DFT results

BaRh2In, (10-10) surface slab, approximately 12 Å thick, indexed in the unit cell of the ordered structure
functional: PBEsol
lattice constant a: 4.611 Å
lattice constant b: 10.91 Å
mean distance to the nearest neighbour: 2.657 Å
height between the outermost atoms: 10.87 Å

BaVAs2O8 (space group C2/m, No. 12)
functional: CHGNet 0.3.0 (machine-learned potential)
shear modulus (Hill average): 23.58 GPa
Young's modulus (Hill average): 59.86 GPa
Poisson's ratio (Hill average): 0.269
longitudinal speed of sound in a polycrystal: 4.191 km/s
transverse speed of sound in a polycrystal: 2.354 km/s
elastic Debye temperature: 315.1 K